Ga<sub>12</sub>Ni<sub>3</sub>Fe (space group Amm2, no. 38) was studied in DFT-PBEsol, where its average distance from Fe to its 9 nearest neighbors equals 2.410 Å.